Simulation summary

We ran MACE-MPA-0 (machine-learned potential) on VMoF6 [R-3] and found that its lowest ω_opt(Γ) (< 0 if imaginary) is 112.0 cm-1.